Crystal & Symmetry & Theory & Resistivity times mean free path along worst axis [×10⁻¹⁶ Ω m²] \\
\hline
orthorhombic Hf$_{3}$GeB & Cmcm & r2SCAN & 28.9 \\